{"formula": "H2 adsorbed on Mo(321) precovered with 7.2 Cl per nm²", "case": "1.11 nm² cell", "xc": "optB88-vdW//rev-vdW-DF2", "remark": "the same calculation in rev-vdW-DF2 missed its lab check on clean surfaces; it may split as it lands", "change in E_ads with respect to the pristine surface (positive = less strongly bound) [eV]": 0.23}
{"formula": "ruthenia", "sg": "P42/mnm", "case": "rutile structure, uniaxial tensile stress along [110]", "xc": "DFT (r2SCAN)", "remark": "run without spin, though a magnetic state lies lower at the highest stress; past the peak, where the crystal may have given way; past the first instability in r2SCAN", "strain energy at 9.7% tensile strain [meV atom⁻¹]": 106.0}
{"formula": "elemental silicon", "sg": "Fd-3m", "case": "Ag on an interstitial site at the Frank sessile partial dislocation of interstitial type, Burgers vector 1/3⟨111⟩, line along ⟨110⟩, fault plane (111), core structure: 5/7 ring, with every atom fourfold, one defect per 15.4 Å of line", "xc": "DFT (r2SCAN)", "shortest interatomic distance from Ag in the bulk crystal (charge state +1) [Å]": 2.50, "Löwdin atomic charge on Ag in the bulk (q = +1) [e]": 0.88}
{"formula": "α-Ga2O3 (R-3c) with Ce on 1.56% of the Ga sites (6.5×10²⁰ cm⁻³)", "case": "periodic array of neutral dopants, at the undoped r2SCAN lattice, no spin-orbit coupling", "xc": "DFT (r2SCAN)", "remark": "not checked against measurements; dopant states pin the Fermi level, so the carrier count is an estimate", "energy shift of the top of the valence band on doping, with the cores of the host atoms lined up [eV]": -0.018, "VBM spectral weight [%]": 87, "Ce character of the VBM [%]": 0.4, "valence-band-edge spin splitting ΔE_v (minority − majority) [eV]": 0.001, "change in CBM energy due to doping, with the host atom cores as reference [eV]": 0.065, "Bloch spectral weight of the CB edge [%]": 96}
{"formula": "tetragonal strontium titanium trioxide", "sg": "I4/mcm", "case": "nearest-neighbor v_{Sr}–H_{i} pair, charge -1, Cs symmetry, local vibrational mode: the 2nd highest of 2, a bend or wag of H across its bond to O", "xc": "HSE06 at r²SCAN's lattice", "remark": "the perfect host has unstable modes in r2SCAN", "harm. freq. [cm⁻¹]": 924}
{"formula": "p(2×2)-O on Ru(0001) at a quarter monolayer in hcp hollows", "case": "band of the skeletal bend at N bonded to two C, Ru and Ti (the lower in wavenumber of 2 such; one mode per cell) at the reacting site after the step Ti(NMe2)4 → Ti(NMe2)3* + NMe2*, cell area 1.0 nm²", "xc": "DFT (PBEsol)", "remark": "not checked against measurements; the product may have lower forms", "per-cell infrared absorption intensity for light polarized normal to the surface [km/mol]": 1.8}
{"formula": "single Mo adatom on bare C54-TiSi2(001)", "xc": "r²SCAN+rVV10", "remark": "this method missed its lab check on metal adatoms; the adatom is metastable, as it's lower once it enters or rearranges the surface; the thin slab distorts; the surface is metastable, as it has a lower form", "atomic adsorption energy with respect to the isolated atom (negative means binding) [eV]": -4.098}
{"formula": "α-cristobalite SiO2(101) with 4.9 single silanols per nm²", "case": "reaction La-O-H* + SiH(NMe2)3 → La-O-SiH(NMe2)2* + HNMe2 (next cycle's ligand exchange; following O-H* + LaCp3 → O-La(C5H5)2* + CpH and then O-La(C5H5)2* + H2O → O-La(C5H5)(OH)* + CpH and then O-La(C5H5)(OH)* + H2O → O-La(OH)2* + CpH; the grafted La is bonded to two O and two OH of the surface), 1.63 nm² cell", "xc": "r²SCAN+rVV10", "remark": "this method missed its lab check on barriers; a higher saddle may lie on the way; the by-product is still bonded; the reference surface relaxed to a lower form; the starting fragment isn't quite the equation's", "reverse barrier from the adsorbed products [eV]": 0.70, "overall E_a (max. rise from any state to a later state, incl. desorption) [eV]": 0.67}
{"formula": "InAs(110), clean surface", "case": "band of the antisymmetric Mo-O stretch of O bonded to In and Mo (one mode per cell) at the reacting site after the step MoO2Cl2 → MoO2Cl* + Cl*, cell area 1.6 nm²", "xc": "r²SCAN+rVV10", "remark": "not checked against measurements; the product may have lower forms", "per-cell infrared absorption intensity for light polarized normal to the surface [km/mol]": 0.0}
{"formula": "amorphous In-Ga oxide (In:Ga = 1:2)", "case": "hydroxyl's O at an O vacancy holding two H (charge +2)", "xc": "r²SCAN ΔSCF", "remark": "a learned potential made the glass; without the cell's charged background, about 0.2 eV higher per unit of positive charge; some sites aren't minima in HSE06; some sites include a lasting rearrangement of the glass", "mean O 1s core-level binding-energy shift over 8 sites (relative to the O mean in the defect-free film) [eV]": 1.26, "minimum ΔE_B(O 1s) over 8 sites, referenced to the mean for O in the defect-free film [eV]": 0.69, "O 1s core-level shift (CLS) from the mean O 1s BE of the defect-free film, maximum across 8 sites [eV]": 1.94}
{"formula": "Ge vacancy defect near the (001) Ge/GeO2 interface", "case": "0.9 Å into the Ge from interface 1, at a site bonded to 2 Ge + 2 O", "xc": "hybrid DFT (HSE06)", "remark": "one site in one model; a metastable level; includes a wider rearrangement of the stack; the carrier is trapped on other atoms nearby; not converged with the cell's size; this method missed its lab check", "E_t − E_v (-1/-2), Ge [eV]": 0.34, "E_CBM(Ge) − ε(-1/-2) [eV]": 0.32, "(-1/-2) charge transition level above the VBM of amorphous GeO2 [eV]": 3.89, "E_CBM(a-GeO2) − ε(-1/-2) [eV]": 1.29}
{"formula": "NH2/NH-terminated β-Si3N4(0001) with 6.0 NH2 nm⁻² and 6.0 NH nm⁻²", "case": "surface N atom (bonded to 2 H and Si, and to Ti of the adsorbate; donating an H bond to N; level with the adsorbate-free surface's top heavy atom) beside intact adsorbed Ti(OMe)4, surface coverage 0.67 nm⁻²", "xc": "HSE06 ΔSCF on r²SCAN+rVV10 geometries", "remark": "its lab check passed, but had no case like this", "binding energy E_b of the nitrogen 1s level with respect to the vacuum level of the surface without adsorbates (calibrated to one measured line) [eV]": 402.42, "ΔE_B(N 1s) relative to the substrate line [eV]": 1.98}
{"formula": "bare (-111) surface of monoclinic ZrO2", "case": "O atom (in C2F3O2; bonded to C, and to Zr of the surface; one of 2 alike) of reacted CF3COOH (split into C2F3O2 (on Zr) and H (on O)), surface coverage 0.75 nm⁻²", "xc": "r²SCAN+rVV10", "remark": "other products may be lower", "O–C bond length [Å]": 1.24, "O–Zr bond length to the surface [Å]": 2.23, "height z (z = 0 at the top heavy atom of the adsorbate-free surface) [Å]": 0.9}
{"formula": "silicon nitride wet-etch step in which aqueous H3O⁺ breaks the Si-N bond of the model cluster Si(OH)3-NHSiH3 by acid hydrolysis", "case": "with 2 extra explicit water molecules and 1 M etchant, via an associative route", "xc": "DLPNO-CCSD(T)/CBS//B3LYP-D4 plus ωB97M-V/SMD solvation", "remark": "this method missed its lab check; the change with temperature is unreliable; ωB97M-V's Si-N barriers are far below those from measured etch rates", "log10 of the Eyring rate constant per bond (s⁻¹) at 80 °C and 1 M etchant": 5.7, "log10 of the Eyring rate constant per bond (s⁻¹) at 160 °C and 1 M etchant": 5.4}
{"formula": "amorphous In-Zn oxide (In:Zn = 1:2)", "case": "Zn atom (bonded to 4 O; 3.83 Å from the defect) at interstitial H (charge -1; as H on metal; nearest metals Zn at 1.8 Å, In at 1.9 Å, In at 2.3 Å, Zn at 2.8 Å and Zn at 3.2 Å)", "xc": "HSE06 on r²SCAN geometries", "remark": "such values missed their lab check; a learned potential made the glass; usually not the lowest form at this charge; includes a lasting rearrangement of the glass; the sign means little, as η is near 1", "QCC C_Q for Zn-67 [MHz]": -10.0}
{"formula": "initially bare CoSi2(111), ending in a Si-Co-Si trilayer, after adsorbing 12.8 Br per nm²", "case": "reaction Br(g) → Br(surface), 1.10 nm² cell", "xc": "RPBE//r²SCAN+rVV10", "remark": "not checked against measurements; a rebuilt layer, which a real surface needn't reach", "mean reaction energy between zero coverage and this coverage [eV]": -2.04}